Computed values

compound  case  method  remark  result
amorphous InZnO_x (In/Zn = 1/2)  O atom (neighbours Zn at 1.90 Å (which has 4 O), Zn at 1.95 Å (4 O), In at 2.08 Å (4 O); 2.97 Å from the defect) at an O vacancy (charge +1; the missing O was bonded to 1 In and 2 Zn; nearest metals Zn at 1.9 Å, In at 2.0 Å, Zn at 2.9 Å, Zn at 3.3 Å and Zn at 3.4 Å)  HSE06 on r2SCAN geometries  a learned potential made the glass; it may ionize in a larger cell; this form is never the stable one in HSE06  local s spin magnetization inside the PAW sphere 0.013 electrons; p contribution to the atom's net spin in its projector augmented-wave (PAW) sphere 0.081 electrons
amorphous InZnO_x (In/Zn = 1/3)  O atom (neighbours Zn at 1.92 Å (which has 4 O), Zn at 1.94 Å (4 O), In at 2.05 Å (3 O); 2.83 Å from the defect) at an O vacancy (charge +1; the missing O was bonded to 2 In and 2 Zn; nearest metals In at 1.8 Å, In at 2.3 Å, Zn at 2.5 Å, Zn at 2.9 Å and Zn at 2.9 Å)  LAK on r2SCAN geometries  a learned potential made the glass; it may ionize in a larger cell; this form is never the stable one in HSE06  local s spin magnetization inside the PAW sphere 0.008 electrons; p contribution to the atom's net spin in its projector augmented-wave (PAW) sphere 0.102 electrons
amorphous GaZnO_x (Ga/Zn = 1/2)  O atom (neighbours Zn at 1.95 Å (which has 3 O), Zn at 1.97 Å (4 O), Zn at 2.07 Å (4 O), Zn at 2.09 Å (4 O); 2.71 Å from the defect) at interstitial H (charge 0; as H on metal; nearest metals Zn at 1.7 Å, Zn at 1.9 Å, Ga at 2.9 Å, Zn at 3.6 Å and Ga at 3.7 Å)  LAK on r2SCAN geometries  a learned potential made the glass; the structure isn't a minimum in HSE06; this form is never the stable one in HSE06  local s spin magnetization inside the PAW sphere 0.004 electrons; p contribution to the atom's net spin in its projector augmented-wave (PAW) sphere 0.111 electrons
amorphous InGaO_x (In/Ga = 1/2)  O atom (neighbours Ga at 1.87 Å (which has 4 O), Ga at 1.98 Å (3 O), Ga at 2.04 Å (5 O), In at 2.40 Å (6 O); 2.9 Å from the defect) at an O vacancy (charge +1; the missing O was bonded to 3 Ga; nearest metals Ga at 1.8 Å, Ga at 2.3 Å, Ga at 2.7 Å, Ga at 2.9 Å and Ga at 3.0 Å)  HSE06 on r2SCAN geometries  a learned potential made the glass; it may ionize in a larger cell; this form is never the stable one in HSE06  local s spin magnetization inside the PAW sphere 0.012 electrons; p contribution to the atom's net spin in its projector augmented-wave (PAW) sphere 0.037 electrons
amorphous InGaZnO₄ (a-InGaZnO₄)  O atom (neighbours Ga at 1.85 Å (which has 4 O), Ga at 1.90 Å (4 O), In at 2.20 Å (4 O); 2.97 Å from the defect) at an O vacancy (charge +1; the missing O was bonded to 1 In and 3 Zn; nearest metals Zn at 1.9 Å, Zn at 2.0 Å, In at 2.2 Å, Zn at 2.4 Å and Ga at 3.4 Å)  HSE06 on r2SCAN geometries  a learned potential made the glass; it may ionize in a larger cell; this form is never the stable one in HSE06  local s spin magnetization inside the PAW sphere 0.013 electrons; p contribution to the atom's net spin in its projector augmented-wave (PAW) sphere 0.055 electrons
amorphous InGaO_x (In/Ga = 3/1)  In atom (neighbours O at 2.04, 2.06, 2.12, 2.19 and 2.32 Å; nearest metal In at 3.26 Å; 6.12 Å from the defect) at an O vacancy holding one H (charge 0; as H on metal; the missing O was bonded to 2 In and 2 Ga; nearest metals Ga at 2.0 Å, In at 2.3 Å, Ga at 2.4 Å, In at 2.4 Å and Ga at 3.4 Å)  LAK on r2SCAN geometries  a learned potential made the glass; it may ionize in a larger cell; this form is never the stable one in HSE06  local s spin magnetization inside the PAW sphere 0.004 electrons; p contribution to the atom's net spin in its projector augmented-wave (PAW) sphere 0.002 electrons; nd↑ − nd↓ in the atom's PAW sphere 0.001 electrons
amorphous GaZnO_x (Ga/Zn = 1/1)  Ga atom (neighbours O at 1.87, 1.89, 1.91, 1.96 and 2.14 Å; nearest metal Zn at 2.78 Å; 4.55 Å from the defect) at an O vacancy (charge +1; the missing O was bonded to 1 Ga and 3 Zn; nearest metals Ga at 1.9 Å, Zn at 2.5 Å, Zn at 2.6 Å, Zn at 2.7 Å and Ga at 3.6 Å)  r2SCAN meta-GGA  a learned potential made the glass; this form is never the stable one in HSE06  local s spin magnetization inside the PAW sphere 0.004 electrons; p contribution to the atom's net spin in its projector augmented-wave (PAW) sphere 0.004 electrons; nd↑ − nd↓ in the atom's PAW sphere 0.002 electrons
a-In–Ga–Zn–O with cation ratio In:Ga:Zn = 1:1:4  H atom (neighbours Zn at 1.71 Å (which has 3 O), In at 1.98 Å (5 O); nearest O at 2.46 and 2.57 Å) at interstitial H (charge 0; as H on metal; nearest metals Zn at 1.7 Å, In at 2.0 Å, Zn at 2.7 Å, In at 2.8 Å and Zn at 3.2 Å)  LAK on r2SCAN geometries  a learned potential made the glass; the structure isn't a minimum in HSE06; this form is never the stable one in HSE06  local s spin magnetization inside the PAW sphere 0.096 electrons
amorphous In-Ga-Zn oxide (In:Ga:Zn = 4:1:1)  O atom (neighbours Zn at 1.95 Å (which has 4 O), Zn at 1.99 Å (5 O), Zn at 2.13 Å (4 O), In at 2.14 Å (3 O); 3.32 Å from the defect) at an O vacancy holding one H (charge 0; as H on metal; the missing O was bonded to 1 In and 2 Ga; nearest metals In at 1.9 Å, Zn at 2.0 Å, In at 2.4 Å, In at 2.5 Å and Ga at 3.4 Å)  r2SCAN meta-GGA  a learned potential made the glass; the structure isn't a minimum in HSE06; this form is never the stable one in HSE06  local s spin magnetization inside the PAW sphere 0.004 electrons; p contribution to the atom's net spin in its projector augmented-wave (PAW) sphere 0.057 electrons
amorphous InGaO_x (In/Ga = 2/1)  In atom (neighbours O at 2.10, 2.11, 2.11, 2.14 and 2.21 Å; nearest metal Ga at 3.06 Å; 2.36 Å from the defect) at an O vacancy (charge +1; the missing O was bonded to 4 In; nearest metals In at 2.1 Å, In at 2.2 Å, In at 2.4 Å, In at 2.5 Å and Ga at 3.4 Å)  LAK on r2SCAN geometries  a learned potential made the glass; it may ionize in a larger cell; this form is never the stable one in HSE06  local s spin magnetization inside the PAW sphere 0.012 electrons; p contribution to the atom's net spin in its projector augmented-wave (PAW) sphere 0.003 electrons; nd↑ − nd↓ in the atom's PAW sphere 0.004 electrons
a-In–Ga–Zn–O with cation ratio In:Ga:Zn = 1:1:2  O atom (neighbours Ga at 1.91 Å (which has 4 O), Zn at 2.00 Å (4 O), In at 2.20 Å (6 O), In at 2.30 Å (4 O); 3.32 Å from the defect) at an O vacancy holding one H (charge 0; as H on metal; the missing O was bonded to 2 In and 2 Zn; nearest metals In at 1.9 Å, Zn at 2.0 Å, Zn at 2.2 Å, In at 2.7 Å and Zn at 3.5 Å)  LAK on r2SCAN geometries  a learned potential made the glass; this form is never the stable one in HSE06  local s spin magnetization inside the PAW sphere 0.005 electrons; p contribution to the atom's net spin in its projector augmented-wave (PAW) sphere 0.041 electrons
amorphous In-Ga oxide (In:Ga = 1:1)  In atom (neighbours O at 2.11, 2.17, 2.20, 2.22, 2.22 and 2.22 Å; nearest metal Ga at 3.02 Å; 5.08 Å from the defect) at an O vacancy (charge +1; the missing O was bonded to 1 In and 2 Ga; nearest metals Ga at 1.8 Å, Ga at 1.9 Å, In at 2.3 Å, In at 3.5 Å and Ga at 3.6 Å)  HSE06 on r2SCAN geometries  a learned potential made the glass; this form is never the stable one in HSE06  local s spin magnetization inside the PAW sphere 0.002 electrons; p contribution to the atom's net spin in its projector augmented-wave (PAW) sphere 0.001 electrons; nd↑ − nd↓ in the atom's PAW sphere 0.001 electrons
amorphous Ga₂O₃ (a-Ga₂O₃)  Ga atom (neighbours O at 1.84, 1.89, 1.92 and 2.11 Å; H at 1.71 Å; nearest metal Ga at 2.90 Å; 1.71 Å from the defect) at an O vacancy holding one H (charge 0; as H on metal; the missing O was bonded to 4 Ga; nearest metals Ga at 1.6 Å, Ga at 2.0 Å, Ga at 2.2 Å, Ga at 2.2 Å and Ga at 3.3 Å)  r2SCAN meta-GGA  a learned potential made the glass; it may ionize in a larger cell; this form is never the stable one in HSE06  local s spin magnetization inside the PAW sphere 0.025 electrons; p contribution to the atom's net spin in its projector augmented-wave (PAW) sphere 0.028 electrons; nd↑ − nd↓ in the atom's PAW sphere 0.007 electrons
a-In–Ga–Zn–O with cation ratio In:Ga:Zn = 2:1:1  O atom (neighbours Ga at 1.88 Å (which has 4 O), In at 2.11 Å (6 O), In at 2.12 Å (6 O); 2.48 Å from the defect) at an O vacancy (charge +1; the missing O was bonded to 1 In, 2 Ga and 1 Zn; nearest metals Ga at 1.8 Å, Ga at 1.9 Å, In at 2.2 Å, Zn at 2.2 Å and In at 3.7 Å)  LAK on r2SCAN geometries  a learned potential made the glass; this form is never the stable one in HSE06  local s spin magnetization inside the PAW sphere 0.007 electrons; p contribution to the atom's net spin in its projector augmented-wave (PAW) sphere 0.063 electrons
amorphous GaZnO_x (Ga/Zn = 2/1)  Ga atom (neighbours O at 1.86, 1.89, 1.91, 1.91 and 2.29 Å; nearest metal Ga at 2.83 Å; 4.52 Å from the defect) at an O vacancy (charge +1; the missing O was bonded to 2 Ga and 1 Zn; nearest metals Zn at 1.9 Å, Ga at 1.9 Å, Ga at 2.5 Å, Ga at 3.1 Å and Ga at 3.2 Å)  HSE06 on r2SCAN geometries  a learned potential made the glass; this form is never the stable one in HSE06  local s spin magnetization inside the PAW sphere 0.002 electrons; p contribution to the atom's net spin in its projector augmented-wave (PAW) sphere 0.002 electrons; nd↑ − nd↓ in the atom's PAW sphere 0.001 electrons
a-In–Ga–Zn–O with cation ratio In:Ga:Zn = 1:2:1  H atom (neighbours Zn at 1.86 Å (which has 3 O), In at 2.09 Å (5 O); nearest O at 2.67 and 2.71 Å; H at 0.930 Å) at an O vacancy holding two H (charge +1; as H2; the missing O was bonded to 2 In, 1 Ga and 1 Zn; nearest metals Zn at 2.3 Å, In at 2.3 Å, In at 2.5 Å, Ga at 2.5 Å and In at 3.3 Å)  r2SCAN meta-GGA  a learned potential made the glass; this form is never the stable one in HSE06  local s spin magnetization inside the PAW sphere 0.055 electrons
a-In–Ga–Zn–O with cation ratio In:Ga:Zn = 1:3:6  Ga atom (neighbours O at 1.80, 1.85, 1.85 and 1.88 Å; nearest metal Zn at 2.94 Å; 2.54 Å from the defect) at interstitial H (charge 0; as H on metal; nearest metals Zn at 1.7 Å, Zn at 1.7 Å, Ga at 2.5 Å, Zn at 2.9 Å and In at 3.4 Å)  r2SCAN meta-GGA  a learned potential made the glass; the structure isn't a minimum in HSE06; this form is never the stable one in HSE06  local s spin magnetization inside the PAW sphere -0.002 electrons; p contribution to the atom's net spin in its projector augmented-wave (PAW) sphere -0.003 electrons; nd↑ − nd↓ in the atom's PAW sphere -0.001 electrons
a-In–Ga–Zn–O with cation ratio In:Ga:Zn = 1:4:1  O atom (neighbours Ga at 1.88 Å (which has 4 O), Ga at 1.94 Å (4 O), Ga at 2.15 Å (5 O); 2.92 Å from the defect) at an O vacancy (charge +1; the missing O was bonded to 3 In and 1 Ga; nearest metals Ga at 1.9 Å, In at 2.3 Å, In at 2.6 Å, In at 2.6 Å and Ga at 3.2 Å)  r2SCAN meta-GGA  a learned potential made the glass; this form is never the stable one in HSE06  local s spin magnetization inside the PAW sphere 0.007 electrons; p contribution to the atom's net spin in its projector augmented-wave (PAW) sphere 0.048 electrons
amorphous GaZnO_x (Ga/Zn = 1/5)  O atom (neighbours Zn at 1.91 Å (which has 3 O), Zn at 1.93 Å (3 O), Zn at 2.01 Å (3 O), Zn at 2.03 Å (4 O); 2.99 Å from the defect) at an O vacancy (charge +1; the missing O was bonded to 5 Zn; nearest metals Zn at 2.2 Å, Zn at 2.2 Å, Zn at 2.3 Å, Zn at 2.4 Å and Zn at 2.7 Å)  r2SCAN meta-GGA  a learned potential made the glass; it may ionize in a larger cell; this form is never the stable one in HSE06  local s spin magnetization inside the PAW sphere 0.009 electrons; p contribution to the atom's net spin in its projector augmented-wave (PAW) sphere 0.039 electrons
amorphous In-Ga-Zn oxide (In:Ga:Zn = 5:1:3)  In atom (neighbours O at 2.13, 2.13, 2.17, 2.23, 2.30 and 2.51 Å; nearest metal In at 3.16 Å; 5.2 Å from the defect) at an O vacancy (charge +1; the missing O was bonded to 4 In; nearest metals In at 2.0 Å, In at 2.4 Å, In at 2.6 Å, In at 2.6 Å and Zn at 3.3 Å)  LAK on r2SCAN geometries  a learned potential made the glass; it may ionize in a larger cell  local s spin magnetization inside the PAW sphere 0.004 electrons; p contribution to the atom's net spin in its projector augmented-wave (PAW) sphere 0.001 electrons; nd↑ − nd↓ in the atom's PAW sphere 0.000 electrons
amorphous In-Ga-Zn oxide (In:Ga:Zn = 4:2:3)  O atom (neighbours In at 2.11 Å (which has 5 O), In at 2.11 Å (6 O), In at 2.14 Å (4 O); 2.98 Å from the defect) at an O vacancy (charge +1; the missing O was bonded to 3 In; nearest metals In at 1.9 Å, In at 2.2 Å, In at 2.3 Å, Ga at 3.0 Å and Zn at 3.1 Å)  HSE06 on r2SCAN geometries  a learned potential made the glass; it may ionize in a larger cell; this form is never the stable one in HSE06  local s spin magnetization inside the PAW sphere 0.007 electrons; p contribution to the atom's net spin in its projector augmented-wave (PAW) sphere 0.048 electrons
a-In–Ga–Zn–O with cation ratio In:Ga:Zn = 2:1:2  Zn atom (neighbours O at 1.89, 2.00, 2.00 and 2.04 Å; H at 1.95 Å; nearest metal Zn at 2.96 Å; 1.95 Å from the defect) at interstitial H (charge 0; as H on metal; nearest metals Zn at 1.7 Å, Zn at 2.0 Å, In at 3.1 Å, Ga at 3.1 Å and Zn at 3.3 Å)  HSE06 on r2SCAN geometries  a learned potential made the glass; the structure isn't a minimum in HSE06; this form is never the stable one in HSE06  local s spin magnetization inside the PAW sphere -0.008 electrons; p contribution to the atom's net spin in its projector augmented-wave (PAW) sphere -0.003 electrons; nd↑ − nd↓ in the atom's PAW sphere 0.035 electrons
a-In–Ga–Zn–O with cation ratio In:Ga:Zn = 3:2:1  O atom (neighbours Ga at 1.85 Å (which has 4 O), Zn at 1.96 Å (4 O), In at 2.07 Å (4 O); 3.66 Å from the defect) at an O vacancy holding one H (charge 0; as H on metal; the missing O was bonded to 3 In; nearest metals In at 2.0 Å, In at 2.3 Å, In at 2.5 Å, In at 3.0 Å and In at 3.5 Å)  r2SCAN meta-GGA  a learned potential made the glass; it may ionize in a larger cell; this form is never the stable one in HSE06  local s spin magnetization inside the PAW sphere 0.007 electrons; p contribution to the atom's net spin in its projector augmented-wave (PAW) sphere 0.061 electrons
amorphous InZnO_x (In/Zn = 1/5)  In atom (neighbours O at 2.07, 2.08, 2.10 and 2.26 Å; nearest metal Zn at 2.98 Å; 2.16 Å from the defect) at an O vacancy (charge +1; the missing O was bonded to 3 In; nearest metals In at 1.9 Å, In at 2.2 Å, In at 2.9 Å, Zn at 3.1 Å and Zn at 3.2 Å)  HSE06 on r2SCAN geometries  a learned potential made the glass; it may ionize in a larger cell; this form is never the stable one in HSE06  local s spin magnetization inside the PAW sphere 0.041 electrons; p contribution to the atom's net spin in its projector augmented-wave (PAW) sphere 0.041 electrons; nd↑ − nd↓ in the atom's PAW sphere 0.013 electrons
amorphous In-Ga-Zn oxide (In:Ga:Zn = 5:1:6)  Zn atom (neighbours O at 1.91, 1.94, 1.96 and 2.37 Å; nearest metal Zn at 2.72 Å; 3.84 Å from the defect) at an O vacancy holding one H (charge 0; as H on metal; the missing O was bonded to 3 In and 1 Zn; nearest metals Zn at 1.9 Å, In at 2.5 Å, Zn at 2.6 Å, In at 2.6 Å and In at 2.8 Å)  r2SCAN meta-GGA  a learned potential made the glass; the structure isn't a minimum in HSE06; it may ionize in a larger cell; this form is never the stable one in HSE06  local s spin magnetization inside the PAW sphere 0.024 electrons; p contribution to the atom's net spin in its projector augmented-wave (PAW) sphere 0.020 electrons; nd↑ − nd↓ in the atom's PAW sphere 0.007 electrons
amorphous In-Ga-Zn oxide (In:Ga:Zn = 10:1:1)  In atom (neighbours O at 2.04, 2.06, 2.07 and 2.08 Å; nearest metal Ga at 2.93 Å; 2.25 Å from the defect) at an O vacancy (charge +1; the missing O was bonded to 3 In; nearest metals In at 2.0 Å, In at 2.2 Å, In at 2.3 Å, In at 3.1 Å and In at 3.6 Å)  HSE06 on r2SCAN geometries  a learned potential made the glass; it may ionize in a larger cell; this form is never the stable one in HSE06  local s spin magnetization inside the PAW sphere 0.014 electrons; p contribution to the atom's net spin in its projector augmented-wave (PAW) sphere 0.014 electrons; nd↑ − nd↓ in the atom's PAW sphere 0.007 electrons
a-In–Ga–Zn–O with cation ratio In:Ga:Zn = 3:1:1  In atom (neighbours O at 2.08, 2.14, 2.21, 2.23, 2.26 and 2.35 Å; nearest metal Zn at 3.11 Å; 5.01 Å from the defect) at an O vacancy holding one H (charge 0; as H on metal; the missing O was bonded to 4 In; nearest metals In at 2.1 Å, In at 2.1 Å, In at 2.6 Å, In at 2.6 Å and In at 2.9 Å)  r2SCAN meta-GGA  a learned potential made the glass; it may ionize in a larger cell; this form is never the stable one in HSE06  local s spin magnetization inside the PAW sphere 0.005 electrons; p contribution to the atom's net spin in its projector augmented-wave (PAW) sphere 0.002 electrons; nd↑ − nd↓ in the atom's PAW sphere 0.000 electrons